First-principles data

ZnO (space group F-43m) / DFT-HSE06 / calculated band gap: 2.43 eV; vs measured: band gap = 3.27 eV (zinc blende)